Computed values

Task: estimate the Boltzmann equation in PET-MAD, on a structure that the potential relaxed and DFT didn't result for orthorhombic ZnSnN2 in Pna21 (temperature: 300).
Answer: share of the lattice thermal conductivity that is tunnelling between modes at 300 K by the Boltzmann equation in a learned potential 0.54 %, share of the heat-carrying phonons' scattering that is by four-phonon collisions at 300 K by the Boltzmann equation in a learned potential 5.7 %, free path beyond which half of the heat is carried at 300 K by the Boltzmann equation in a learned potential 258.6 nm, lattice thermal conductivity along a at 300 K by the Boltzmann equation in a learned potential 48.67 W/(m K), lattice thermal conductivity along b at 300 K by the Boltzmann equation in a learned potential 44.05 W/(m K) and lattice thermal conductivity along c at 300 K by the Boltzmann equation in a learned potential 51.43 W/(m K)

Task: estimate the r²SCANh, of the electrons alone, at long wavelengths result for Ba₄Ta₂O₉ in P6̄2m.
Answer: refractive index 1.891 and birefringence 0.087

Task: estimate the DFT-r2SCAN result for Y2B3C2 in Cmmm.
Answer: formation energy -0.60 eV/atom

Task: estimate the linear response in PBEsol result for LiRu2Si in Fm-3m.
Answer: electron-phonon coupling λ 0.695

Task: estimate the r²SCAN's bands fitted to HSE06's (with spin-orbit coupling) result for Ba₃(AsO₄)₂ in R3̄m.
Answer: band gap of the bands used, in HSE06 with spin-orbit coupling 6.31 eV

Task: estimate the DFT-r2SCAN result for AgZnMn₄Se₈ in F4̄3m.
Answer: magnetic moment 1.07 μB/atom

Task: estimate the DFT-r2SCAN result for Zn2Al2S5 in C2.
Answer: bulk modulus 50 GPa

Q: What does DFT-HSE06 give for Mg₂Ge₃O₈ in C2/m?
A: The calculated band gap is 5.28 eV.